orthorhombic CsKSb3 (Fmmm) was studied in GAM, where its calculated E_LUMO − E_HOMO equals 0.000 eV.
Within mBEEF, an As-for-N substitution (As_N) (site 6 of 7) in monoclinic In4Ga3N7 (Cm) (substituted fraction x = 1/21) is found to have a calculated E_LUMO − E_HOMO of 0.000 eV.
Within LDA, an In-for-Ta substitution (In_Ta) in monoclinic TaTe4 (C2/c) (substituted fraction x = 1/6) is found to have a calculated E_LUMO − E_HOMO of 0.000 eV.
Al substituting for Si (site 4 of 4) in Sn3Si4Ge7 (Imm2) (1 in 8) was studied in LDA, where its calculated E_LUMO − E_HOMO equals 0.000 eV.